Calculated properties

Cs₂AgNbSe₄ (Fddd, No. 70) by revM06 => calculated largest spacing between adjacent energy levels near the Fermi level 4.348 eV, calculated ε(lowest unoccupied) − ε(highest occupied) 4.348 eV